DFT results

r2SCAN predicts that an O atom (bonded to 1 In, 1 Ga and 1 Zn; 2.86 Å from the defect) at an O vacancy (charge +2; the missing O was bonded to 2 Ga and 1 Zn; nearest metals Ga at 1.8 Å, Zn at 2.0 Å, Ga at 2.1 Å, Ga at 3.3 Å and Ga at 3.7 Å) in reduced-density amorphous InGaZnO4 (ρ = 5.53 g cm⁻³) (remark: not checked against measurements; a learned potential made the glass; without the cell's charged background, about 0.2 eV higher per unit of positive charge; with the core hole its sign may differ) has an initial-state O 1s binding-energy shift (relative to its element's mean in the defect-free film) of 0.53 eV and an initial-state O 1s binding-energy shift (relative to the same atom without the defect) of 0.77 eV.